Simulation summary

- Cd4SSeTe2 [R3m], (11-20) surface, 4.4 Å film: DFT-HSE06 electron affinity (EA) 3.32 eV